{"compound": "Al3AsSb2", "space_group": "No. 44", "method": "PBE+D3", "remark": "doubtful: it includes the strain energy of another functional's geometry", "energy of formation [eV per atom]": -0.25}
{"compound": "Mg5Co9P7", "space_group": "P-6", "method": "LDA", "remark": "doubtful: it includes the strain energy of another functional's geometry", "energy of formation [eV per atom]": -0.70}
{"compound": "RbAg3O2", "space_group": "No. 164", "method": "PBE", "energy of formation [eV per atom]": -0.38}
{"compound": "LuY", "space_group": "No. 187", "method": "PBE", "energy of formation [eV per atom]": 0.01}
{"compound": "Sr2InNbN4", "space_group": "No. 12", "method": "PET-MAD-S 1.6+D3(BJ) (machine-learned potential)", "energy of formation [eV per atom]": -0.90}
{"compound": "GaAlO3", "space_group": "No. 161", "method": "RPBE", "remark": "doubtful: it includes the strain energy of another functional's geometry", "energy of formation [eV per atom]": -2.22}
{"compound": "SnPtS2Se2", "space_group": "P3m1", "method": "PBE", "remark": "doubtful: it includes the strain energy of another functional's geometry", "energy of formation [eV per atom]": -0.33}
{"compound": "BeSnCTe", "space_group": "R3m", "method": "LDA", "remark": "doubtful: it includes the strain energy of another functional's geometry", "energy of formation [eV per atom]": 0.70}
{"compound": "InLiSe", "space_group": "No. 123", "method": "r2SCAN", "remark": "doubtful: it includes the strain energy of another functional's geometry", "energy of formation [eV per atom]": -0.60}
{"compound": "LiAgTe", "space_group": "No. 216", "method": "PBE+D3(BJ)", "energy of formation [eV per atom]": -0.52}
{"compound": "Ti3TaSi4", "space_group": "No. 47", "method": "PBEsol", "energy of formation [eV per atom]": -0.54}
{"compound": "Sn2PbSi", "space_group": "No. 160", "method": "PBE", "remark": "doubtful: it includes the strain energy of another functional's geometry", "energy of formation [eV per atom]": 0.24}